HSE03 run on ZnAu4Hf in P-1 finished: computed energy band gap = 0.00 eV